First-principles data

Calculations on the Mn-Fe-Ni compound MnFeNi6 [P4/mmm] (under biaxial strain of +3.6% in the (110) plane, other dimensions fixed) with DFT (PBEsol) yield a mean nearest-neighbour distance of 2.474 Å, a min. Ni–1NN distance of 2.474 Å and a longest Ni–neighbour distance in the first coordination sphere of 2.568 Å.
Calculations on rock-salt LaAs [Fm-3m] (-0.5% uniaxial strain along [111]) with PET-OMAD-S (machine-learned potential) yield a strain energy of 0.074 meV atom⁻¹ and an axial stress under uniaxial loading (tensile positive) of -0.109 GPa.